With PBEsol, we obtain for the Ru/a-TiN/Ru junction with an approximately 5 Å film of melt-quenched TiN between hcp Ru(0001) slabs (most stable of 3 small samples, stacking sequence given bottom to top, close-packed rows aligned) (remark: the same calculation in r2SCAN missed its lab check; a learned potential made the glass; the film has reacted with the leads) a rigid-separation work at the weakest cleavage plane of 4.55 J m⁻², a W_sep (relaxed) at the weakest rigid cut of 3.55 J m⁻², an unrelaxed W_ad, lower Ru/TiN of 4.55 J m⁻² and an unrelaxed work of separation of the TiN/upper Ru interface of 4.95 J m⁻².